Computed values

Boltzmann equation in PET-MAD, on a structure that the potential relaxed and DFT didn't predicts that ZnGeP2 (zinc germanium phosphide) (I-42d) (temperature: 300) has an orientationally averaged κph at T = 300 K from the BTE with MLIP force constants of 39.74 W m⁻¹ K⁻¹, a lattice thermal conductivity (LTC) along the highest-LTC direction, MLFF-based BTE, 300 K of 39.96 W m⁻¹ K⁻¹, a lattice thermal conductivity along the least conductive direction at 300 K (BTE, machine-learned potential) of 39.29 W m⁻¹ K⁻¹, an anisotropy factor κ_lat(max)/κ_lat(min) at T = 300 K from the BTE with MLIP force constants of 1.02, an average isotopically pure lattice thermal conductivity at 300 K (BTE, machine-learning potential) of 43.37 W m⁻¹ K⁻¹ and an average phonon broadening relative to mode frequency at 300 K from the BTE with a machine-learning force field of 0.80 %. As measured, it has a thermal conductivity of 36 W/(m K) (chalcopyrite, single crystal).

r2SCAN meta-GGA gives CsFe2GeAs (I4mm) an E_f of -0.14 eV/atom.

r2SCAN+rVV10, from the optical spectrum gives Ba6SrBi3F8 (P4mm) a plasma frequency ωp of the free electrons of 3.57 eV.

r2SCAN meta-GGA predicts that body-centered orthorhombic beryllium hydride has a r2SCAN Boltzmann-transport lattice thermal conductivity κl along the best-conducting direction at 300 K of 16.98 W m⁻¹ K⁻¹.

Meep, on r2SCAN predicts that LiMo3O6 (P6_322) has an extinction ratio of the wire-grid polariser at a wavelength of 365 nm of 13.5 dB and a transmittance of the wire-grid polariser at a wavelength of 365 nm of 77 %.

r2SCAN meta-GGA predicts that SnO2 (tin dioxide) (C2/m) (temperature: 300) has a r2SCAN Boltzmann-transport lattice thermal conductivity κl along the best-conducting direction at 300 K of 43.13 W m⁻¹ K⁻¹, a mean κ_lat at 300 K with no phonon–isotope scattering (r2SCAN phonon BTE) of 27.42 W m⁻¹ K⁻¹, a relative weight of four-phonon processes in the scattering of heat-conducting phonons at 300 K (r2SCAN Boltzmann transport) of 4.0 %, a phonon mean free path at 50% cumulative lattice thermal conductivity at 300 K (BTE, r2SCAN) of 83.8 nm, an aa component of the lattice thermal conductivity tensor at 300 K (BTE with r2SCAN force constants) of 16.87 W m⁻¹ K⁻¹ and a κph(300 K) parallel to b from the Peierls–Boltzmann equation at the r²SCAN level of 43.13 W m⁻¹ K⁻¹. When SnO2 (rutile, P42/mnm) is measured, the thermal conductivity is 55 W/(m K) (in the basal plane).

r2SCAN+rVV10 gives Cd3Zn5Br16 (C2) a magnetization M of 0.00 μ_B/atom.

DFT (PBEsol) predicts that the (311) surface of DyRhZn2 (Fm-3m) has a surface energy γ of 0.93 J/m^2.